Computed values

Task: estimate the r2SCAN+rVV10 result for an F atom (bonded to 3 In of the surface) of reacted MoF6 (split into F5MoO (with O from the slab, on In) and F (on In)) on fluorinated bixbyite In₂O₃(111) surface (3.4 bridging F/nm²) (surface coverage 0.56 nm⁻²) (remark: other products may be lower).
Answer: minimum F–In bond distance to the substrate 2.17 Å, longest adsorbate–surface F–In bond 2.35 Å and vertical offset Δz from the highest non-H atom of the pre-adsorption surface -1.2 Å